DFT results

We ran r2SCAN meta-GGA on 1T-lithium titanium disulfide and found that its transparency bandwidth above the lowest plasmon energy is 0.64 eV, its bandwidth of hyperbolic dispersion is 0.70 eV, its chroma is 10, its lightness L* is 56, its a* (redness/greenness) is -6 and its b* is -8.
We ran r2SCAN meta-GGA on Fe1 La2 N4 Y1 in #47 and found that its mean atomic volume is 15.0 Å³/atom.
We ran r2SCAN meta-GGA on Cs1 Sb1 Zn1 in #194 and found that its mean atomic volume is 36.6 Å³/atom.
We ran DFT (PBEsol) on Ag2 Na2 Sn1 in #166 and found that its ΔHf is -0.08 eV atom⁻¹.